First-principles data

ScPtCoIn (space group F4̄3m, #216) by WC → mean density of states in a window of roughly ±0.2 eV centred on E_F 0.325 states/eV per atom, average electron speed at the Fermi level 5.646 10⁵ m/s, near-E_F spin polarization 49.59 %, largest local magnetic moment (spin contribution) 1.143 μ_B
gamma′-Pt₃Al, -0.8% equibiaxial strain in (110) by hybrid DFT (HSE06) → mean density of states in a window of roughly ±0.2 eV centred on E_F 0.548 states/eV per atom, average electron speed at the Fermi level 4.600 10⁵ m/s, elastic strain energy 2.280 meV per atom, average in-plane stress (σ_xx + σ_yy)/2 (tensile > 0) -3.295 GPa
CaCo2SiP (space group I4mm) by BEEF-vdW → mean density of states in a window of roughly ±0.2 eV centred on E_F 0.683 states/eV per atom
ZrAuAl (space group P6̄m2, #187) by DFT-PBEsol → mean density of states in a window of roughly ±0.2 eV centred on E_F 0.632 states/eV per atom, average electron speed at the Fermi level 3.982 10⁵ m/s, G_Hill 69.39 GPa, E_Hill 178.2 GPa, elastic stiffness coefficient c11 261.3 GPa, elastic stiffness coefficient c12 104.7 GPa
BaAu₂P₄ (space group I4/mmm, #139) by vdW-DF-cx → mean density of states in a window of roughly ±0.2 eV centred on E_F 0.380 states/eV per atom
TiMoN₂ (space group Pnnm, #58) by DFT-PBEsol → mean density of states in a window of roughly ±0.2 eV centred on E_F 0.393 states/eV per atom, G_Hill 214.6 GPa, E_Hill 530.8 GPa, Voigt-Reuss-Hill Poisson ratio ν_VRH 0.237, polycrystalline longitudinal elastic wave velocity v_l 9.149 km/s, polycrystalline transverse sound velocity 5.374 km/s
Sn₂AsSe (space group R3̄m, #166) by DFT-PBEsol → mean density of states in a window of roughly ±0.2 eV centred on E_F 0.557 states/eV per atom, average electron speed at the Fermi level 6.846 10⁵ m/s
Ag3Si2 (space group R-3m), on the lattice of Cu3Si2 by hybrid DFT (HSE06) → mean density of states in a window of roughly ±0.2 eV centred on E_F 0.202 states/eV per atom
MgAgInAl (space group Cm), on the lattice of MgAgInGa by OFR2 → mean density of states in a window of roughly ±0.2 eV centred on E_F 0.267 states/eV per atom, average electron speed at the Fermi level 10.02 10⁵ m/s
Ca₂Ni₃Sn (space group R3̄m, #166) by hybrid DFT (HSE06) → mean density of states in a window of roughly ±0.2 eV centred on E_F 0.330 states/eV per atom
CoSiN2 (space group P63/mmc) by DFT-PBEsol → mean density of states in a window of roughly ±0.2 eV centred on E_F 0.899 states/eV per atom, G_Hill 94.75 GPa, E_Hill 251.0 GPa, elastic stiffness coefficient c11 278.8 GPa, elastic stiffness coefficient c12 155.6 GPa, elastic stiffness coefficient c13 201.3 GPa
Zr₃Sn (space group P6₃/mmc, #194) by PBEsol+SOC → mean density of states in a window of roughly ±0.2 eV centred on E_F 0.858 states/eV per atom
TaB₂ (tantalum diboride) (space group Pmmn, #59) by r2SCAN+rVV10 → mean density of states in a window of roughly ±0.2 eV centred on E_F 0.444 states/eV per atom
Al₄N₂PAs (space group P3m1, #156), same cell size and shape as Ga₄N₂PAs by r2SCAN+SOC → mean density of states in a window of roughly ±0.2 eV centred on E_F 0.045 states/eV per atom
Sc₃AsS₂ (space group P3̄m1, #164) by hybrid DFT (HSE06) → mean density of states in a window of roughly ±0.2 eV centred on E_F 0.362 states/eV per atom
ZrNbRuC (space group P6̄m2, #187) by r2SCAN-L → mean density of states in a window of roughly ±0.2 eV centred on E_F 0.638 states/eV per atom